aqueous [Mg(C2H6O7P2)(H2O)4], octahedral, singlet, ligand bound by 2 phosphoryl O, protonated at alcohol O and phosphoryl O ×2; ligand, in any protonation state: 1-hydroxyethane-1,1-diphosphonate by ωB97M-V/SMD//B3LYP-D4 with no outer waters → Wiberg bond order from Mg to the ligand's phosphoryl O 0.11, Wiberg bond order from Mg to water 0.09
aqueous [Mg(H2PO4)(H2O)5]⁺, octahedral, singlet, ligand bound by 1 phosphoryl O, protonated at phosphoryl O ×2; ligand, in any protonation state: phosphate by ωB97M-V/SMD//B3LYP-D4 with no outer waters → Wiberg bond order from Mg to the ligand's phosphoryl O 0.11, Wiberg bond order from Mg to water 0.09